DFT results

At the transition-state theory on rev-vdW-DF2//r2SCAN+rVV10 level, MoCl5 adsorbed on a full inhibitor layer of pentanenitrile (bound by BuCN → C5H8N* + ½ H2; 2.7 per nm²) on clean W(110) surface (surface cell area 1.48 nm², p = 10 Pa) (remark: not checked against measurements; with estimated vibrations) shows a log10 of the fractional coverage of physisorbed or chemisorbed intact molecules in equilibrium with the gas at 400 °C, not counting reactions of -3.6.
At the transition-state theory on rev-vdW-DF2//r2SCAN+rVV10 level, MoCl5 adsorbed on a full inhibitor layer of butyltrihydroxysilane (bound by Si(nBu)(OH)3 + H* → SiC4H11O2* + H2O; 2.8 per nm²), less one molecule per cell, on amorphous SiO2 with 4.1 OH per nm² (1.45 nm² cell, gas at 10 Pa) (remark: not checked against measurements; one patch of a glass that a learned potential made; the slab has a lower form; with estimated vibrations) shows a log10 of the fractional coverage of physisorbed or chemisorbed intact molecules in equilibrium with the gas at 400 °C, not counting reactions of -5.7.
At the transition-state theory on rev-vdW-DF2//r2SCAN+rVV10 level, (diisopropylamino)silane adsorbed on a full inhibitor layer of aniline (bound by aniline → C6H6N* + ½ H2; 2.6 per nm²) on clean Mo(110) surface (surface cell area 1.54 nm², p = 10 Pa) (remark: not checked against measurements; with estimated vibrations) shows a log10 of the fractional coverage of physisorbed or chemisorbed intact molecules in equilibrium with the gas at 250 °C, not counting reactions of -9.3.
At the transition-state theory on r2SCAN+rVV10 level, tetrakis(dimethylamido)hafnium adsorbed on a full inhibitor layer of ethanol (bound by EtOH + OH* → C2H5O* + H2O; 5.4 per nm²), less one molecule per cell, on amorphous Al2O3 with 7.2 OH per 100 Å² of surface (surface cell area 1.11 nm², p = 10 Pa) (remark: not checked against measurements; one patch of a glass that a learned potential made; the slab has a lower form; with estimated vibrations) shows a log10 of the fractional coverage of physisorbed or chemisorbed intact molecules in equilibrium with the gas at 250 °C, not counting reactions of -7.7.